First-principles data

Compound & Symmetry & Method & net spin moment [μB/atom] \\
\hline
NaBe2(BO3)F2 & #4 & r2SCAN & 0.0 \\
matlockite-type PbIF & - & rev-vdW-DF2 & 0.0 \\
Ta2Ni3S8 & #55 & r2SCAN & 0.0 \\
BaSrZn & #107 & PBE & 0.0 \\